Q: What does DFT-LDA give for the rutile vanadium(IV) oxide(001) surface (4.2 Å thin film) (remark: doubtful: it includes the strain energy of another functional's geometry)?
A: The surface energy is 1.87 J m-2.

Experiment gives undoped CdTe (cubic, F-43m) a band gap of 1.44 eV (direct).
Q: What does PBEsol+SOC give for the point defect Nb_Cd in cadmium(II) telluride (CdTe) (25% Nb doping) (remark: doubtful: the moment doesn't fit the electron count, so bands are partly filled on this k-mesh)?
A: The computed largest energy gap near the Fermi level is 0.658 eV and the computed HOMO-LUMO energy gap ΔEHL is 0.000 eV.

Q: What does GGA-PBEsol give for the tetragonal LaRuSn3(100) surface (space group I4mm, No. 107) (4.7 Å thin film)?
A: The work function is 3.95 eV.

Q: What does DFT-LDA give for the neutral point defect V_In (site 3 of 3) in monoclinic In3Ga3As4Sb2 (space group Pm, No. 6) (supercell size: 24 atoms)?
A: The computed HOMO-LUMO energy gap ΔEHL is 0.000 eV.